Calculations on tetragonal O6 Sn1 Sr2 Ti1 (space group P4/mcc) with GGA-PBE yield a ρ_calc of 5.616 g/cm^3, an avg. NN distance r_NN of 2.120 Å, a lattice parameter along the a axis of 5.639 Å and a cell length c of 8.143 Å.
With GGA-PBE, we obtain for hexagonal Ag1 Ir1 (space group P-6m2) a ρ_calc of 15.63 g/cm^3, an avg. NN distance r_NN of 2.749 Å, a lattice parameter along the a axis of 2.749 Å, a cell length c of 4.872 Å and an average of the 12 shortest interatomic distances from the Ir site of 2.828 Å.
With GGA-PBEsol, we obtain for tetragonal N1 Zr2 (space group P42/mnm) a ρ_calc of 6.918 g/cm^3, an avg. NN distance r_NN of 2.249 Å, a lattice parameter along the a axis of 5.367 Å, a cell length c of 3.274 Å and an average of the 3 shortest interatomic distances from the Zr site of 2.251 Å.
Calculations on trigonal C1 Cr1 N1 Nb1 (space group P3m1) with GGA-PBE yield a ρ_calc of 7.229 g/cm^3, an avg. NN distance r_NN of 2.105 Å, a lattice parameter along the a axis of 2.868 Å, a cell length c of 5.512 Å and an average of the 6 shortest interatomic distances from the Cr site of 2.077 Å.